DFT results

## reaction Mo((CH3)3CN)2(CH3NCH2)(N(CH3)2)* → Mo((CH3)3CN)2(N(CH3)2)* + CH3NCH2* on Mo(110)
RPBE//rev-vdW-DF2 results
remark: the barrier may be too low, as DFT didn't follow the whole path
activation barrier from the adsorbed reactant: 0.69 eV

## elementary step SiH2* + * → SiH* + H* on Ru(10-15)
rev-vdW-DF2 results
remark: this method missed its lab check
activation barrier from the adsorbed reactant: 0.06 eV